First-principles data

| crystal | symmetry | case | functional | result |
|---|---|---|---|---|
| tolbachite (CuCl2) | C2/m | - | hybrid DFT (HSE06) | theoretical bandgap energy 2.92 eV |
| hexagonal KZnP | P6_3/mmc, #194 | - | r2SCAN+rVV10 | formation energy per atom -0.58 eV/atom |
| Na4Pd2O | I4/mmm | spin-orbit: if heavy | DFT (r2SCAN) | phonon-limited resistivity at 300 K along the most conductive direction (r2SCAN, with any spin-orbit correction) 6.09 μΩ cm; maximum-to-minimum directional resistivity ratio from r2SCAN with any spin-orbit coupling correction 4.56; Ziman resistivity ρ_e-ph at T = 77 K (r²SCAN plus SOC correction, if any) 1.57 μΩ cm; r2SCAN phonon-limited temperature coefficient of resistivity α at 300 K with any correction for spin-orbit coupling 0.353 % per K; electron mean free time in the Drude model at 300 K 25.4 fs; unscreened plasma frequency ω_p from the r²SCAN functional 4.84 eV |
| SnWO4 | P213 | temperature: 300 | Boltzmann equation in r2SCAN | mean relative spectral width of the phonon modes at 300 K from Boltzmann transport theory at the r²SCAN level 11.10 % |
| orthorhombic Hf3O3N2 | Cmcm, #63 | - | r2SCAN, without spin-orbit coupling, over all directions | conduction-band effective mass 1.17 mₑ |
| CdZn2O3 | Cc | - | DFT (r2SCAN) | magnetic moment 0.00 μB per atom |
| 3C-silicon carbide | F-43m, #216 | - | r2SCANh | magnetic moment 0.00 μB per atom |
| Ba3La4O9 | R3 | - | DFT (r2SCAN) | formation energy per atom -3.29 eV/atom |